Calculated properties

| Crystal | Space group | System | Functional | Result |
|---|---|---|---|---|
| barium monoferrite (BaFe2S4) | I4/m, tetragonal | +2% strain along the [100] axis, no transverse cell relaxation | DFT-PBE | mean NN distance 2.367 angstrom; shortest center-to-vertex distance in the S coordination polyhedron 2.207 angstrom; longest S bond length in the first coordination shell 2.207 angstrom |
| IrMoO5 | Amm2, orthorhombic | +1.6% equibiaxial strain in (001), other strain components zero | DFT-PBEsol | mean NN distance 1.905 angstrom; shortest center-to-vertex distance in the O coordination polyhedron 1.781 angstrom; longest O bond length in the first coordination shell 2.044 angstrom |
| MnAlO3 | P-1, triclinic | +2.4% equibiaxial strain in (001), other strain components zero | DFT-PBE | mean NN distance 1.903 angstrom; shortest center-to-vertex distance in the Mn coordination polyhedron 1.895 angstrom; longest Mn bond length in the first coordination shell 2.268 angstrom |
| ScAlNb2O8 | C222, orthorhombic | +3.6% equibiaxial strain in (010), other strain components zero | DFT (r2SCAN) | mean NN distance 2.005 angstrom; shortest center-to-vertex distance in the Sc coordination polyhedron 2.120 angstrom; longest Sc bond length in the first coordination shell 2.162 angstrom |